{"formula": "bare (0001) face of ruthenium", "case": "(cyclopentadienyl)tris(dimethylamido)hafnium adsorbed on a full inhibitor layer of iodoethane (bound by EtI → C2H4* + I* + ½ H2; 2.5 per nm²), A = 1.57 nm² per cell", "xc": "transition-state theory on optB88-vdW//r2SCAN+rVV10", "remark": "not checked against measurements; with estimated vibrations", "Arrhenius activation energy for molecular desorption (250 °C) [eV]": 0.89, "log10 of the rate coefficient for molecular desorption in s⁻¹ at 150 °C": 8.5, "log10 of the rate coefficient for molecular desorption in s⁻¹ at 250 °C": 10.6, "log10 of the rate coefficient for molecular desorption in s⁻¹ at 350 °C": 11.9}
{"formula": "(101) surface of α-cristobalite SiO2 with 4.9 F/nm²", "case": "ligand transfer F* + AlCl(CH3)2 → Cl* + AlF(CH3)2, which hands Cl to a top Si atom (originally bonded to 3 O and 1 F), surface area of 1.63 nm² per cell", "xc": "ωB97M-V//r2SCAN+rVV10", "remark": "not checked against measurements; the by-product is still bonded", "reaction energy before product desorption, relative to the separated reactants [eV]": -0.04, "E_des of the gaseous product [eV]": 0.33}